Simulation summary

formula	case	functional	remark	electron affinity (from the bulk band edge, mean of both faces) [eV]
freestanding (110)-oriented HfO2 thin film 3 cation layers thick, cut from the ferroelectric orthorhombic Pca2_1 phase	polar axis c, bare	HSE06 on r2SCAN+rVV10 geometries	not checked against measurements; it may have no barrier to the lower form; only metastable; the k-mesh can miss a band edge	0.45